O12 Rb2 Sb2 U1 W1 (P2)
functional: r²SCAN
volume per atom: 17.6 Å³ per atom

Mg6 Pd3 Sn1 (C2/c)
functional: r²SCAN
volume per atom: 18.8 Å³ per atom

Li3 O12 Sm3 Te2 (Ia3̄d)
functional: r²SCANh
volume per atom: 12.0 Å³ per atom

lithium borocarbide (R3m)
functional: r²SCAN
volume per atom: 8.0 Å³ per atom

Ba1 K1 Li1 Mg1 P2 (Pmma)
functional: r²SCAN
volume per atom: 26.0 Å³ per atom

Ba5 Hf4 O14 Pd1 (P4/m)
functional: r²SCAN+rVV10
volume per atom: 14.7 Å³ per atom

B4 K1 N4 (P6̄m2)
functional: r²SCAN+rVV10
volume per atom: 17.9 Å³ per atom

Al8 N12 Ti3 (Cm)
functional: r²SCAN
volume per atom: 10.7 Å³ per atom

Fe15 Ga2 Y2 (R3̄m)
functional: r²SCAN
volume per atom: 14.0 Å³ per atom

CrMn4Cu2Al5Si6 (P4mm)
functional: r²SCAN
volume per atom: 11.9 Å³ per atom

Be1 Ni2 Si1 (Fm3̄m)
functional: r²SCAN
volume per atom: 9.8 Å³ per atom

C6 La2 Sr1 (P2₁/c)
functional: r²SCAN
volume per atom: 17.0 Å³ per atom